a shorted capacitor of wurtzite AlN (0001) between Ir(111) electrodes, 8 cation planes thick, fcc Ir strained to fit the film, abrupt single-domain model by RPBE on r2SCAN+rVV10 geometries (remark: the same calculation in HSE06 missed its lab check) → electron injection barrier at the electrode from which the polarization points away 2.78 eV, n-type Schottky barrier with polarisation pointing towards the interface 2.99 eV, Φ$_p$ (P pointing away from the interface) 1.57 eV, hole injection barrier at the electrode to which the polarization points 1.35 eV
2H-tungsten(IV) sulfide, complex of H in an interstitial position and C substituting for S, 2H polytype, at the measured lattice, charge -1, C3v symmetry, local vibrational mode: the highest of 4, mainly a stretch of C-H by r2SCAN meta-GGA → mode kinetic energy fraction on the defect H 0.92, mode kinetic energy fraction on the defect C 0.08, vibration angle of the defect's H atom with respect to the c-axis 0 °
rhodium–tungsten neutral-atom pair in isolation, stationary Rh atom bombarded by W at the stated lab energy, classical treatment, repulsive wall only, lowest state found by scalar-relativistic r2SCAN (remark: not checked against measurements) → nuclear stopping cross section per target atom at a projectile energy of 279 eV 609 eV Å², nuclear stopping cross section per target atom at a projectile energy of 836 eV 1250 eV Å², nuclear stopping cross section per target atom at a projectile energy of 2786 eV 2500 eV Å², nuclear stopping cross section per target atom at a projectile energy of 8359 eV 4250 eV Å²
SiO$_2$(101) surface (α-cristobalite) bearing 4.9 OH/nm² as single silanols, reaction O-SiH(NMe2)2* + H2O → O-SiH(NMe2)(OH)* + HNMe2 (co-reactant's ligand exchange; following O-H* + SiH(NMe2)3 → O-SiH(NMe2)2* + HNMe2; the grafted Si is bonded to one O of the surface), surface cell area 1.63 nm² by ωB97M-V//r2SCAN+rVV10 (remark: not checked against measurements) → E$_{ads}$ before reaction (negative = bound) -0.70 eV, reaction energy from separated reactants to separated products, best site found -0.50 eV
amorphous indium gallium oxide with an atomic In:Ga ratio of 1:1, 36 In atoms, undefected host, quenched structure no. 1 by LAK on r2SCAN geometries (remark: such values missed their lab check, which had only other elements; a learned potential made the glass) → absolute indium-115 quadrupolar coupling C_Q averaged over all indium atoms 212 MHz, average absolute ¹¹⁵In NQCC (C_Q) across the 13 sites bonded to 5 O atoms 231 MHz, average absolute ¹¹⁵In NQCC (C_Q) across the 20 sites bonded to 6 O atoms 197 MHz
gas-phase dissociative electron attachment e⁻ + AlMe2(dmae) → AlMe(dmae) + CH3⁻, dmae: 2-dimethylaminoethoxo by PBE0-D3(BJ)//ωB97X-D3(BJ) (remark: not checked against measurements) → thermochemical onset at 0 K 3.62 eV
gas-phase dissociative electron attachment e⁻ + ZnEt(nBu) → Zn(nBu) + C2H5⁻ by B2GP-PLYP-D3(BJ)//ωB97X-D3(BJ) (remark: not checked against measurements) → thermochemical onset at 0 K 3.12 eV
arsenic–silver neutral-atom pair in isolation, lowest-energy state found, with respect to the isolated atoms by scalar-relativistic ωB97M-V (remark: not checked against measurements) → interaction energy ΔE$_{int}$ at 0.8 Å 449.7 eV, interaction energy ΔE$_{int}$ at 0.9 Å 282.7 eV, interaction energy ΔE$_{int}$ at 1 Å 175.6 eV, interaction energy ΔE$_{int}$ at 1.1 Å 108.5 eV, interaction energy ΔE$_{int}$ at 1.2 Å 67.64 eV, interaction energy ΔE$_{int}$ at 1.3 Å 42.33 eV
CH3N adsorbed on Al-terminated θ-CuAl2(001) by rev-vdW-DF2 → net QTAIM charge on the adsorbate -1.65 e, adsorption-induced work function shift Δφ for a surface area of 1.46 nm² per adsorbate -0.21 eV, highest unscaled harmonic adsorbate frequency ω$_{max}$ 2963 cm⁻¹
amorphous indium zinc oxide with an atomic In:Zn ratio of 2:1, 9 O atoms (those within 4 Å of the defect) at interstitial H (charge -1; as H on metal; nearest metals In at 1.8 Å, In at 2.1 Å, In at 2.7 Å, Zn at 3.1 Å and Zn at 3.4 Å) by r2SCAN meta-GGA (remark: not checked against measurements; a learned potential made the glass; usually not the lowest form at this charge; without the cell's charged background, about 0.2 eV higher per unit of positive charge) → mean O 1s ΔBE (initial state, same atoms, defective minus defect-free) -0.01 eV
RuCpEt(CO)2 adsorbed on β-Si3N4(0001) with 6.0 F and 6.0 NH per nm², undissociated, 0.67 molecules/nm² by RPBE-D3//r2SCAN+rVV10 (remark: not checked against measurements) → adsorption energy, defined as E(adsorbate/surface) − E(surface) − E(free adsorbate) -0.59 eV
elemental iron (Im-3m), interstitial N ($\mathrm{N_{i}}$) diffusion, FM, p(NH$_3$) = p(H$_2$) = 1 bar, dilute limit assumed, compound formation neglected by r2SCAN + harmonic transition-state theory on rescaled RPBE geometries and vibrations (remark: the same calculation in RPBE missed its lab check on diffusivities; this functional tends to overestimate metals' moments) → log₁₀ of the permeability Φ (atoms m⁻¹ s⁻¹) at 100 °C 6.0
the gas-phase protolysis Ni(CH2CHCH2)2 + HCOOH → Ni(CH2CHCH2)(HCOO) + CH3CHCH2 by transition-state theory with Eckart tunneling on PW6B95-D3(BJ)//ωB97X-D3(BJ) (remark: the same calculation in ωB97M-V missed its lab check on rates) → base-10 logarithm of the limiting high-pressure rate constant k$_∞$ in cm³ molecule⁻¹ s⁻¹ at 100 °C -20.3, base-10 logarithm of the limiting high-pressure rate constant k$_∞$ in cm³ molecule⁻¹ s⁻¹ at 200 °C -19.2, base-10 logarithm of the limiting high-pressure rate constant k$_∞$ in cm³ molecule⁻¹ s⁻¹ at 300 °C -18.4, base-10 logarithm of the limiting high-pressure rate constant k$_∞$ in cm³ molecule⁻¹ s⁻¹ at 400 °C -17.8
ZrO$_2$, tetragonal, S.G. P42/nmc, 6.25% of cation sites occupied by Ge, on a (111) polar-phase template at -1% epitaxial strain, in its own energetically favored orientation, one Zr$_{30}$Ge$_2$O$_{64}$ quasirandom configuration by HSE06 on r2SCAN+rVV10 geometries (remark: not checked against measurements) → calculated bandgap energy (counting any defect levels) 5.84 eV
bare Ir(111), O atom (bonded to 2 H, and to Ir of the surface) of intact adsorbed H2O, coverage 0.98 per nm² by r2SCAN+rVV10 → O-H bond distance 0.97 Å, adsorbate–substrate bond distance d(O–Ir) 2.26 Å, z − z(top heavy atom of the adsorbate-free surface) 2.3 Å
wurtzite gallium mononitride, N interstitial, spin state with total moment 1 μB for defect charge +2 and 2 μB for defect charge +1 by DD-r2SCAN (remark: such barriers missed their lab check, and real ones can be far lower) → ΔE$_b$ for e⁻ capture (Marcus), initial charge state +2 1.29 eV, classical hole-capture energy barrier from the crossing of the configuration-coordinate curves, initial charge +1 0.07 eV, E$_b$ (Marcus), hole capture, q = +1 0.08 eV
Mo$_3$Al (Pm-3n), F in an interstitial position, most stable position, F coordination: 1 Al + 3 Mo by r2SCAN meta-GGA → Bader charge on F -0.92 e, fluorine atomic volume V from Bader partitioning 7.8 Å^3
hydrogen-terminated Si(001)-2×1 surface, reaction GeH2(g) + H* → GeH3* (insertion in a surface bond) at a surface Si atom, surface cell area 2.36 nm² by ωB97M-V//r2SCAN+rVV10 with a CCSD(T) cluster correction (remark: not checked against measurements) → E$_a$ (relative to the adsorbed state) 0.34 eV, E$_{TS}$ − E(separated reactants) -0.54 eV, backward reaction barrier 1.56 eV
pseudomorphic In$_{0.5}$Ga$_{0.5}$P layer on a GaAs(001) substrate, Ga atom (bonded to 2 P at 2.39 Å and 2 As at 2.45 Å; 0.7 Å into the GaAs from the interface) in a stack by PBEsol ΔSCF on HSE06 geometries (remark: atoms' shifts narrowly missed their lab check; one small model of the interface; the alloy is an ordered stand-in) → Ga 2p core-electron binding energy shift (ΔCEBE), with the GaAs interior average set to zero 0.06 eV, initial-state Ga 2p binding-energy shift with respect to the average line position in the GaAs interior 0.01 eV, final-state part of the Ga 2p CLS (vs. GaAs interior mean) 0.05 eV
Ta(NH)F$_5$* decomposition to TaF$_5$* and NH* over the N-terminated (10-11) facet of epsilon-TaN by RPBE//rev-vdW-DF2 (remark: this method puts whole depositions too far uphill) → reaction energy at infinite separation of the adsorbed species -0.86 eV
a-HfO$_2$ (6.7 OH/nm²), reaction EtOH → OEt* + H* (by O-H scission; EtOH = ethanol), 1.19 nm² surface unit cell by r2SCAN+rVV10 (remark: one patch of a glass that a learned potential made) → d(H–O) of the new bond in the product 0.97 Å, d(O–Hf) of the new bond in the product 2.01 Å
hydroxylated α-Al$_2$O$_3$(0001) surface with 15.3 bridging OH groups per nm², Cl atom (no bond to the surface; accepting 3 H bonds from O) of reacted HCl (split into Cl (with no bond to the surface) and H (on O)), coverage = 0.73/nm2 by r2SCAN ΔSCF on r2SCAN+rVV10 geometries (remark: not checked against measurements; other products may be lower) → chemical shift ΔE$_b$ of the chlorine 2p3/2 binding energy relative to chlorine bonded to hydrogen in HCl vapour -5.55 eV, initial-state contribution to the Cl 2p3/2 core-level shift relative to Cl bonded to H in gas-phase HCl -3.45 eV, final-state contribution to the Cl 2p3/2 core-level shift relative to Cl bonded to H in gas-phase HCl -2.10 eV
one Y atom on free-standing monolayer GaS with one S vacancy in the upper face, where it lands from above by r2SCAN+rVV10 (remark: this method missed its lab check) → Δz from the sheet mid-plane (positive upward) 3.18 Å
bromine–rhenium neutral-atom pair in isolation, lowest state identified, spin-unrestricted SCF by scalar-relativistic r2SCAN → mean-square total spin ⟨S²⟩ at a distance of 1.4 Å 0.00, mean-square total spin ⟨S²⟩ at a distance of 1.5 Å 2.01, mean-square total spin ⟨S²⟩ at a distance of 1.6 Å 6.03, mean-square total spin ⟨S²⟩ at a distance of 1.8 Å 6.04, mean-square total spin ⟨S²⟩ at a distance of 2 Å 6.03, mean-square total spin ⟨S²⟩ at a distance of 2.2 Å 6.03